First-principles data

Calculations on C on O's site next to Sn on Hf's site in monoclinic HfO2 (P21/c) with PBE0 yield an E_bind for (C_O-Sn_Hf)[4+] from C_O[4+] + Sn_Hf[0] (positive means attraction) of 0.68 eV, an E_bind for (C_O-Sn_Hf)[2+] from C_O[2+] + Sn_Hf[0] (positive means attraction) of 1.31 eV and an E_bind for (C_O-Sn_Hf)[2−] from C_O[2−] + Sn_Hf[0] (positive means attraction) of 0.96 eV. With r²SCAN, we obtain for a germanium atom occupying a zirconium lattice site paired with a nitrogen atom occupying an oxygen lattice site in monoclinic ZrO2 (remark: Ge_Zr–N_O(+5) has rearranged away from the named sites) an E_bind for (Ge_Zr-N_O)[5+] from Ge_Zr[0] + N_O[5+] (positive means attraction) of 1.53 eV.